Simulation summary

a-InGaZnO4, O atom (bonded to 3 In and 1 Zn; 3.63 Å from the defect) at interstitial H (charge -1; as H on metal; nearest metals Zn at 1.6 Å, Ga at 1.9 Å, Zn at 2.7 Å, Zn at 3.0 Å and Zn at 3.6 Å) | DFT-r2SCAN (remark: not checked against measurements; a learned potential made the glass; usually not the lowest form at this charge; without the cell's charged background, about 0.2 eV higher per unit of positive charge; with the core hole its sign may differ) | O 1s BE shift (initial state only) vs. mean O BE of the defect-free film: 0.24 eV | initial-state contribution to the O 1s binding energy shift, referenced to the same atom with no defect present: -0.04 eV
amorphous mixed oxide of indium, gallium and zinc in the atomic proportions 1:1:4, O atom (bonded to 1 In and 3 Zn; 3.35 Å from the defect) at interstitial H (charge -1; as a hydroxyl; nearest metals Zn at 2.2 Å, Zn at 2.7 Å, In at 2.7 Å, Zn at 2.7 Å and Zn at 2.8 Å) | DFT-r2SCAN (remark: not checked against measurements; a learned potential made the glass; it may ionize in a larger cell; metals trap two of the electrons, and in HSE06 such forms are almost never as stable as charge +1; without the cell's charged background, about 0.2 eV higher per unit of positive charge; with the core hole its sign may differ) | O 1s BE shift (initial state only) vs. mean O BE of the defect-free film: -0.06 eV | initial-state contribution to the O 1s binding energy shift, referenced to the same atom with no defect present: 0.06 eV
amorphous In-Ga-Zn oxide (In:Ga:Zn = 10:1:1), O atom (bonded to 3 In and 1 Zn; 3.37 Å from the defect) at an O vacancy (charge +2; the missing O was bonded to 3 In and 1 Zn; nearest metals In at 2.5 Å, In at 2.5 Å, In at 2.6 Å, Zn at 2.7 Å and In at 3.3 Å) | DFT-r2SCAN (remark: not checked against measurements; a learned potential made the glass; without the cell's charged background, about 0.2 eV higher per unit of positive charge; with the core hole its sign may differ) | O 1s BE shift (initial state only) vs. mean O BE of the defect-free film: -0.12 eV | initial-state contribution to the O 1s binding energy shift, referenced to the same atom with no defect present: -0.12 eV
amorphous mixed oxide of indium, gallium and zinc in the atomic proportions 1:1:2, O atom (bonded to 2 In and 2 Zn; 2.92 Å from the defect) at interstitial H (charge -1; as a hydroxyl; nearest metals Zn at 2.5 Å, Zn at 2.5 Å, Zn at 2.6 Å, Ga at 2.7 Å and In at 2.8 Å) | DFT-r2SCAN (remark: not checked against measurements; a learned potential made the glass; metals trap two of the electrons, and in HSE06 such forms are almost never as stable as charge +1; includes a lasting rearrangement of the glass; without the cell's charged background, about 0.2 eV higher per unit of positive charge; with the core hole its sign may differ) | O 1s BE shift (initial state only) vs. mean O BE of the defect-free film: -0.11 eV | initial-state contribution to the O 1s binding energy shift, referenced to the same atom with no defect present: -0.31 eV
amorphous Ga-Zn mixed oxide with a molar Ga-to-Zn ratio of 1:5, O atom (bonded to 4 Zn; 3.80 Å from the defect) at interstitial H (charge +1; as a hydroxyl; nearest metals Ga at 2.3 Å, Zn at 2.6 Å, Ga at 2.7 Å, Zn at 2.9 Å and Zn at 3.1 Å) | DFT-r2SCAN (remark: not checked against measurements; a learned potential made the glass; without the cell's charged background, about 0.2 eV higher per unit of positive charge; with the core hole its sign may differ) | O 1s BE shift (initial state only) vs. mean O BE of the defect-free film: 0.13 eV | initial-state contribution to the O 1s binding energy shift, referenced to the same atom with no defect present: 0.67 eV
amorphous mixed oxide of indium, gallium and zinc in the atomic proportions 2:1:2, O atom (bonded to 3 In and 1 Zn; 3.01 Å from the defect) at interstitial H (charge +1; as a hydroxyl; nearest metals In at 2.6 Å, Zn at 2.7 Å, In at 2.7 Å, In at 2.7 Å and In at 2.8 Å) | DFT-r2SCAN (remark: not checked against measurements; a learned potential made the glass; without the cell's charged background, about 0.2 eV higher per unit of positive charge; with the core hole its sign may differ) | O 1s BE shift (initial state only) vs. mean O BE of the defect-free film: -0.22 eV | initial-state contribution to the O 1s binding energy shift, referenced to the same atom with no defect present: 0.11 eV
amorphous In-Zn mixed oxide with a molar In-to-Zn ratio of 1:5, O atom (bonded to 4 Zn; 3.19 Å from the defect) at interstitial H (charge +1; as a hydroxyl; nearest metals Zn at 2.5 Å, Zn at 2.5 Å, Zn at 2.6 Å, Zn at 2.7 Å and Zn at 2.8 Å) | DFT-r2SCAN (remark: not checked against measurements; a learned potential made the glass; includes a lasting rearrangement of the glass; without the cell's charged background, about 0.2 eV higher per unit of positive charge; with the core hole its sign may differ) | O 1s BE shift (initial state only) vs. mean O BE of the defect-free film: -0.12 eV | initial-state contribution to the O 1s binding energy shift, referenced to the same atom with no defect present: 0.08 eV
amorphous In-Ga-Zn oxide (In:Ga:Zn = 1:3:6), O atom (bonded to 1 In and 3 Zn; 3.39 Å from the defect) at interstitial H (charge +1; as a hydroxyl; nearest metals Zn at 2.5 Å, In at 2.5 Å, Zn at 2.8 Å, In at 2.8 Å and Zn at 2.8 Å) | DFT-r2SCAN (remark: not checked against measurements; a learned potential made the glass; without the cell's charged background, about 0.2 eV higher per unit of positive charge; with the core hole its sign may differ) | O 1s BE shift (initial state only) vs. mean O BE of the defect-free film: 0.36 eV | initial-state contribution to the O 1s binding energy shift, referenced to the same atom with no defect present: 0.49 eV